[r²SCAN] CoAg6Sn (P4/nmm): ρ = 9.77 g/cm³, energy relative to competing phases = 60 meV/atom, E_coh per atom = 3.09 eV per atom, D(E_F) = 0.37 per eV per atom
[r²SCAN] V2MoC3 (P63/mmc): ρ = 6.82 g/cm³, energy relative to competing phases = 40 meV/atom, E_coh per atom = 6.72 eV per atom, D(E_F) = 0.27 per eV per atom
[r2SCAN+U+rVV10] Bi2Co2O5 (Pca21): ρ = 7.54 g/cm³, energy relative to competing phases = 31 meV/atom
[r2SCAN+rVV10] Cs2Ni3Te4 (Ibam): ρ = 5.95 g/cm³, energy relative to competing phases = 72 meV/atom, E_coh per atom = 3.43 eV per atom, D(E_F) = 0.53 per eV per atom
[r2SCAN+rVV10] CeCoPN (P4/nmm): ρ = 7.43 g/cm³, E_coh per atom = 5.74 eV per atom, D(E_F) = 0.742 per eV per atom
[r²SCAN] CuGaAl2O5 (Pnma): ρ = 4.90 g/cm³, energy relative to competing phases = 54 meV/atom, E_coh per atom = 5.59 eV per atom
[r2SCAN+rVV10] Ag3RuCl6 (C2): ρ = 4.70 g/cm³, energy relative to competing phases = 21 meV/atom, E_coh per atom = 3.12 eV per atom
[r²SCAN] SrMn2SiAs (I4mm): ρ = 4.98 g/cm³, energy relative to competing phases = 132 meV/atom, E_coh per atom = 3.80 eV per atom, D(E_F) = 0.17 per eV per atom
[r²SCAN] HfTiMoAu (P4/nmm): ρ = 12.28 g/cm³, energy relative to competing phases = 15 meV/atom, E_coh per atom = 5.39 eV per atom, D(E_F) = 0.73 per eV per atom
[r²SCAN] La5Ni2As (P4/mmm): ρ = 6.28 g/cm³, energy relative to competing phases = 149 meV/atom, E_coh per atom = 4.45 eV per atom, D(E_F) = 1.02 per eV per atom
[r2SCAN+rVV10] TbSn3Bi5 (P4/nmm): ρ = 9.01 g/cm³, energy relative to competing phases = 83 meV/atom, D(E_F) = 0.35 per eV per atom
[r²SCAN] ScAsS (Cmcm): ρ = 4.16 g/cm³, energy relative to competing phases = 140 meV/atom, E_coh per atom = 4.71 eV per atom, D(E_F) = 0.23 per eV per atom
[rev-vdW-DF2] PoTeSe (P21/m): ρ = 7.40 g/cm³, energy relative to competing phases = 59 meV/atom, D(E_F) = 0.08 per eV per atom
[r2SCAN+rVV10] CrBi3As (P4/nmm): ρ = 9.53 g/cm³, energy relative to competing phases = 209 meV/atom, E_coh per atom = 2.84 eV per atom, D(E_F) = 0.44 per eV per atom
[r2SCAN+rVV10] Rh2Al2Bi (I4/mmm): ρ = 9.32 g/cm³, energy relative to competing phases = 209 meV/atom, E_coh per atom = 5.05 eV per atom, D(E_F) = 0.34 per eV per atom
[r²SCAN] Ca2CuTaO6 (P21/c): ρ = 6.11 g/cm³, energy relative to competing phases = 57 meV/atom, E_coh per atom = 5.94 eV per atom
[r²SCAN] AlMo2N5 (P-3): ρ = 4.26 g/cm³, energy relative to competing phases = 55 meV/atom, E_coh per atom = 5.53 eV per atom
[r²SCAN] TiCo2Be (P4/mmm): ρ = 6.61 g/cm³, energy relative to competing phases = 42 meV/atom, E_coh per atom = 4.79 eV per atom, D(E_F) = 0.22 per eV per atom
[r²SCAN] Sc4Mg3Ag3 (P4mm): ρ = 4.57 g/cm³, energy relative to competing phases = 12 meV/atom, D(E_F) = 0.66 per eV per atom
[r²SCAN] Fe2GeAs3 (P21): ρ = 7.29 g/cm³, energy relative to competing phases = 74 meV/atom, E_coh per atom = 3.67 eV per atom, D(E_F) = 0.13 per eV per atom
[r²SCAN] Be15SiB2C6 (P-4m2): ρ = 2.47 g/cm³, energy relative to competing phases = 40 meV/atom, E_coh per atom = 5.18 eV per atom
[r²SCAN] NaBiReTcO6 (R3): ρ = 8.44 g/cm³, energy relative to competing phases = 136 meV/atom, E_coh per atom = 4.97 eV per atom
[r2SCAN+rVV10] LaBiRuO5 (Pnma): ρ = 7.13 g/cm³, energy relative to competing phases = 121 meV/atom, E_coh per atom = 5.44 eV per atom
[r2SCAN+rVV10] Sc2TaS5 (P-1): ρ = 4.27 g/cm³, energy relative to competing phases = 37 meV/atom